amorphous SiO2 with 4.1 OH per nm², reaction [C2H3O2]* + Mo(cht)(CO)3 → [C2H3O2]Mo(cht)(CO)2* + CO (Mo(cht)(CO)3 = tricarbonyl(cycloheptatriene)molybdenum) at a full inhibitor layer of acetic acid (bound by AcOH + OH* → C2H3O2* + H2O; 3.4 per nm²), less one molecule per cell,, 1.45 nm² cell | ωB97M-V//r²SCAN+rVV10 (remark: not checked against measurements; one patch of a glass that a learned potential made; the slab has a lower form) | reaction energy from the separated reactants to the adsorbed products 0.27 eV | overall energy change of reaction from isolated reactants to isolated products 0.50 eV
the reaction cyclo[C(C(C)(CH2))CCC(CH2)CHCH]* → cyclo[C(CH2)CCCCHCH]* + CH2CC* on Ru(10-15) | RPBE//rev-vdW-DF2 (remark: not checked against measurements) | Δ_rE for separately adsorbed species 0.29 eV
CH₃NHC(a) → CH₃NC(a) + H(a) on the Mo(110) facet | rev-vdW-DF2 (remark: not checked against measurements) | Δ_rE for separately adsorbed species -0.69 eV